First-principles data

solid Re(C10H15)(CO)3 (C10H15 has SMILES CC1=C(C)CC(C)=C(C)[CH-]1), molecular crystal, space group P21/c, 4 formula units per primitive cell, hypothetical packing copied from the Mn analogue / r2SCAN+rVV10//rev-vdW-DF2 (remark: the same calculation in rev-vdW-DF2 missed its lab check on differences between like compounds) / static-lattice sublimation energy: 105.8 kJ/mol / subl. enthalpy (298 K): 101.0 kJ/mol
parallel GaSe-type AlSe/ZrS2 heterobilayer (AlSe on top) in AbC/AbbA stacking, stacking listed bottom to top, anions in uppercase, layers strained to a common in-plane lattice constant / r2SCAN+rVV10 (remark: not checked against measurements) / interlayer gap Δz between the interfacial atomic planes: 3.145 Å / potential step (top vacuum minus bottom vacuum): 96.6 mV / rigid-layer shear mode frequency: 17.8 cm⁻¹ / rigid-layer breathing mode frequency: 34.6 cm⁻¹ / sheet density of electrons donated by the lower layer to the upper layer: -2.64 ×10¹² cm⁻²
bare (001) surface of monoclinic HfO2, C atom (bonded to 3 H and N; C-N 1.50 Å; one of 2 alike) of intact adsorbed SiMe2(NMe2)2, surface coverage 0.95 nm⁻² / HSE06 ΔSCF on r2SCAN+rVV10 geometries (remark: not checked against measurements; the surface is metastable, as it has a lower form; a bond of the surface opens) / C 1s XPS chemical shift vs. C bonded to 3 H and one N in gas-phase BDMADMS: 0.26 eV
La/Mo co-doped tetragonal HfO2 (P42/nmc) with 12.5% La and 6.25% Mo on the cation sites, relaxed lattice parameters and positions (zero stress), one Hf26La4Mo2O64 SQS, no configurational averaging / r²SCAN (remark: not checked against measurements; the tetragonal cell is distorted, and is tetragonal only on average) / mean optical dielectric constant: 4.77
gas-phase reaction Hf(NH2)2Cl2 + NH3 → Hf(NH2)3Cl + HCl / collision-limit rate theory on ωB97M-V//ωB97X-D3(BJ) (remark: this method missed its lab check on rates; no saddle was found, and the real rate may be far lower) / log10 of an upper limit on the reaction probability per collision at 100 °C in the high-pressure limit: -13.3 / log10 of an upper limit on the reaction probability per collision at 200 °C in the high-pressure limit: -10.5 / log10 of an upper limit on the reaction probability per collision at 300 °C in the high-pressure limit: -8.7 / log10 of an upper limit on the reaction probability per collision at 400 °C in the high-pressure limit: -7.4
reaction Ni(iPr-amd)2* → Ni(iPr-amd)* + iPr-amd* on Ni/Si-terminated NiSi(111) precovered with 3.9 CH3 per nm², 1.54 nm² cell, iPr-amd: N,N'-diisopropylacetamidinate / RPBE//rev-vdW-DF2 (remark: an adsorbed state may be short-lived; the surface itself rearranges; the layer rearranges into a higher form than its reference, and a lower one may exist; a lower path may have been missed; the reactant is unbound in this method, so this means little) / activation energy from the adsorbed reactant: 2.48 eV
the reaction Ru(CO)4* → Ru(CO)3* + CO* on Al-terminated RuAl(100) precovered with 13.0 H per nm², 1.07 nm² cell / optB88-vdW//rev-vdW-DF2 (remark: the same calculation in rev-vdW-DF2 missed its lab check on clean surfaces' barriers; the saddle has no imaginary mode on a rigid slab; the layer rearranges into a higher form than its reference, and a lower one may exist) / transition-state energy relative to the gas-phase reactant: -2.79 eV / ΔE_TS relative to the clean surface (gas-phase reference for both): 0.28 eV
diamond (C), complex of a substitutional Be impurity and a substitutional Be impurity, charge-state-specific ground-state geometry / HSE / lowest principal value of the force dipole tensor at defect charge q = -1, Fermi level at the top of the valence band (positive when it dilates the crystal): 3.6 eV / intermediate principal value of the elastic dipole tensor (positive = expansive) for charge state -1, Fermi level at the VBM: 23.8 eV / elastic dipole tensor, max. principal value (q = -1, E_F at VBM, > 0 for expansion): 32.7 eV